Calculated properties

| crystal | case | theory | remark | binding energy with respect to free atomic oxygen for a Fermi level at the GaN conduction-band edge (positive means favourable) [eV] |
|---|---|---|---|---|
| near-interface V_N–O defect in the HfO2/GaN(0001) stack | Ga-face GaN(0001)/HfO2, interface no. 1, 1.5 Å on the GaN side | HSE06 | one site in one model; the defect moves or rebonds away from this site; includes a wider rearrangement of the stack; its depth differs with its charge; not checked against measurements | 6.17 |